{"compound": "tBuOH adsorbed on bare NiSi(010), in the setting Pnma, whose b is the shortest axis", "system": "undissociated, 0.89 molecules/nm²", "method": "rev-vdW-DF2", "remark": "the thin slab distorts; the surface is metastable, as it has a lower form", "shortest bond length between an O atom of the adsorbate and an Si atom of the surface [angstrom]": 1.86}